formula, case, theory, remark, ionization energy [eV]
GaS, two-dimensional (2D) nanosheet, SCAN, -, 6.5
WS2, "two-dimensional (2D) nanosheet, uniaxially strained by +4.5% along a shortest lattice vector, transverse dimensions unchanged", PBE0@PBE, -, 6.2
ordered AlTe0.25Se0.5S0.25, "two-dimensional (2D) nanosheet, biaxially strained in plane by +6%", PBE, doubtful, 5.6
ordered W0.5Mo0.5S2, two-dimensional (2D) nanosheet, LDA, -, 6.0